B at the Σ5 symmetric tilt grain boundary with [001] tilt axis and (210) GB plane in bcc Mo, one solute atom per 0.89 nm² | DFT-PBEsol (remark: the same calculation in r2SCAN missed its lab check) | energy change on moving the solute from an interstitial site in bulk Mo to the most stable segregation site: -3.24 eV
carbon at the coincidence-lattice interface of molybdenum (110) with the nitrogen-terminated (0001) face of WC-type TaN, one solute atom per 1.05 nm², matched at 15:14 surface cells, rotated by 0.4°, TaN strained by 1.4% and -0.7% | RPBE (remark: not checked against measurements; an idealized interface, with no sites tried inside the TaN) | energy change on moving the solute from an interstitial site in bulk Mo to the most stable segregation site: -1.88 eV
C at the Mo/TiN coincidence phase boundary, (110) plane of Mo against the N-terminated (111) plane of TiN, one solute atom per 0.98 nm², matched at 14:13 surface cells, rotated by 0.8°, TiN strained by 0.2% and -2.7% | RPBE (remark: not checked against measurements; an idealized interface, with no sites tried inside the TiN) | energy change on moving the solute from an interstitial site in bulk Mo to the most stable segregation site: -1.49 eV
nitrogen at the coincidence-lattice interface between the (110) face of Mo and the (0001) face of Ru, one solute atom per 1.05 nm², matched at 15:16 surface cells, rotated by 24.7°, Ru strained by 3% and 0.9% | RPBE (remark: not checked against measurements; an idealized interface, with no sites tried inside the Ru) | energy change on moving the solute from an interstitial site in bulk Mo to the most stable segregation site: -0.76 eV
O at the coincidence boundary between Mo (110) and 3C-SiC (111) terminated by Si, one solute atom per 0.84 nm², matched at 6:5 surface cells, rotated by 19.5°, SiC strained by 2.3% and 0.2% | DFT-PBEsol (remark: not checked against measurements; an idealized interface, with no sites tried inside the SiC) | energy change on moving the solute from an interstitial site in bulk Mo to the most stable segregation site: -2.09 eV